DFT results

| Compound | System | Theory | Remark | ΔE<sub>seg</sub> from a substitutional site in bulk TiSi<sub>2</sub> (negative = attractive) [eV] |
|---|---|---|---|---|
| ruthenium substituted for silicon at the (113) twin boundary in C54-structured TiSi<sub>2</sub> | substituting on the most open Si site, one solute atom per 0.72 nm², with a the shortest axis and c the longest | DFT-r2SCAN | not checked against measurements | -1.75 |